DFT results

formula, space group, system, functional, result
FePt2Ni, P4/mmm, "(110) surface, 7.7 Å film", EAM (force field), surface energy γ 2.58 J/m^2
Sn₃SiGe₄, P4̄3m, -, SevenNet-0 (machine-learned potential), average volume per atom 27.7 Å³/atom
ScGaAl2N4, Pmm2, -, PBEsol, formation energy -1.17 eV per atom
PtAg₃, Pm3̄m, -, PW91, electronic DOS in a window of about ±0.2 eV centered on the Fermi energy 0.323 states/eV per atom; mean Fermi velocity ⟨vF⟩ 8.698 10⁵ m/s